Formula; Space group; Theory; Result
SrS2(001) on a BaNiF6(11-20) substrate; -; r2SCAN+rVV10; "work of separation 1.64 J/m²; shortest distance across 2.22 Å; interface dipole -0.729 eV"
ScHf5; P-62m, #189; r2SCAN; calculated band gap 0.00 eV
film of CaCO3(10-14) on AlN(11-20); -; r2SCAN+rVV10 with HSE06 band edges; "valence offset (film less substrate) -1.40 eV; conduction offset (film less substrate) 0.0931 eV"
InSe(0001) (P-6m2) on a HfS2(0001) substrate; -; r2SCAN+rVV10; "work of separation 0.218 J/m²; shortest distance across 3.49 Å; interface dipole -0.0126 eV"
P-3m1 SrMg2N2(0001) on F-43m BP(111)A, fit 3; -; r2SCAN+rVV10 with HSE06 band edges; "valence offset (film less substrate) -1.80 eV; conduction offset (film less substrate) -0.804 eV"
HoMg(110) on a TbMg(110) substrate; -; r2SCAN+rVV10; "work of separation 2.27 J/m²; shortest distance across 3.27 Å; contact potential 0.0597 eV"
Sc6Pd7Al16; Fm-3m; r2SCAN; "shear modulus 69 GPa; Young's modulus 174 GPa"
film of BiSe2(10-1) on Mg3Sb2(10-11); -; r2SCAN+rVV10 with HSE06 band edges; "valence offset (film less substrate) -1.23 eV; conduction offset (film less substrate) -0.802 eV"
R-3m GeSb2Te4(0001) on P63/mmc Na3As(0001); -; r2SCAN+rVV10; "work of separation 0.467 J/m²; shortest distance across 3.17 Å; interface dipole 1.78 eV"
P-3m1 ZrSe2(0001) on Fm-3m Tl2PtCl6(111); -; r2SCAN+rVV10; "work of separation 0.272 J/m²; shortest distance across 3.35 Å; interface dipole -0.173 eV"
P63/mmc BN(0001) on Fddd BaAu2P4(011); -; r2SCAN+rVV10 with HSE06 band edges; "valence offset (film less substrate) -2.18 eV; conduction offset (film less substrate) 2.57 eV"
film of SrS2(112) on WSe2(0001); -; r2SCAN+rVV10 with HSE06 band edges; "valence offset (film less substrate) 0.713 eV; conduction offset (film less substrate) 1.67 eV"
BaZnO2(10-12) on an AlGaAs2(100) [zincblende (110)] substrate, lattice match 2; -; r2SCAN+rVV10; "work of separation 2.12 J/m²; shortest distance across 1.73 Å; interface dipole -1.73 eV"
Ag(111) on a CaGa4O7(110) substrate; -; r2SCAN+rVV10; "shortest distance across 2.35 Å; interface dipole -0.0811 eV"
Mg4Te3Se; P-4m2, #115; HSE06 with spin-orbit coupling where it matters, over all directions; mean electron effective mass 0.23 m_e
BaMg2P2(0001) on a Mg2Ge(111) substrate; -; r2SCAN+rVV10; "work of separation 1.67 J/m²; shortest distance across 2.60 Å; interface dipole 0.133 eV"